formula & system & functional & remark & through-thickness electric field in the film (positive along P, negative against it) [MV/cm] \\
\hline
a shorted capacitor of polar (Pca21) Hf0.5Zr0.5O2 (001) between W(001) electrodes & 8 cation planes thick, ordered alloy, bcc W strained to fit the film, abrupt single-domain model, polarization counted from cubic fluorite & PBEsol on r²SCAN+rVV10 geometries & not checked against measurements; the electrode is strained by up to 5.2% & 1.7 \\
FE Hf0.5Zr0.5O2(111) (Pca2_1) between (111)-oriented platinum plates with no voltage across them & 6 cation planes thick, ordered alloy, fcc Pt strained to fit the film, abrupt single-domain model, polarization counted from cubic fluorite, with 1/2 O added and 1/2 H added for each outermost cation at its top interface, polarized toward the top interface & RPBE on r²SCAN+rVV10 geometries & not checked against measurements; an electrode reconstructed & 1.6 \\